[revPBE] ilmenite CdTiO3 (R-3), (10-11) surface, 4.3 Å film (remark: doubtful: it includes the strain energy of another functional's geometry): surface energy γ = 0.81 J/m2
[r2SCAN] (1 0 0)-oriented tetragonal Bi2Pd surface (I4/mmm, #139), 5.0 Å slab (remark: doubtful: it includes the strain energy of another functional's geometry): surface energy γ = 0.60 J/m2
[revPBE] (0 1 0)-oriented orthorhombic CdIn surface (Cmmm, #65), 18.9 Å slab (remark: doubtful: it includes the strain energy of another functional's geometry): surface energy γ = 0.27 J/m2
[SevenNet-l3i5 (machine-learned potential)] (0 0 1)-oriented B27 TiSi surface, 7.4 Å slab: surface energy γ = 2.35 J/m2
[PET-OMat-S (machine-learned potential)] (0 0 1)-oriented orthorhombic Ir2Co3 surface (Immm, #71), 19.4 Å slab: surface energy γ = 2.58 J/m2
[PBEsol] (0 0 1)-oriented monoclinic MnFe2Ni3 surface (P2/m, #10), 18.2 Å slab: surface energy γ = 2.53 J/m2
[PBE] (1 1 0)-oriented tetragonal NbW2CrP2 surface (P4mm, #99), 6.8 Å slab (remark: doubtful): surface energy γ = 1.68 J/m2
[LDA] (1 1 0)-oriented anatase TiO2 surface (I41/amd, #141), 4.0 Å slab: surface energy γ = 1.84 J/m2 [experiment: TiO2 (anatase, I41/amd): mean surface energy = 0.74 J/m² (anhydrous surface)]